With PET-OMat-S (machine-learned potential), we obtain for orthorhombic BiCuO4 [Cmmm, #65] (biaxial ε_∥ = +0.5%, (001) plane) a lowest q = 0 optical phonon frequency ν_opt (minus sign if imaginary) of 41.67 cm-1.
With MS-PBEl, we obtain for CsCaP [P4/nmm] (at 8 GPa) a mean atomic volume of 29 Å3/atom.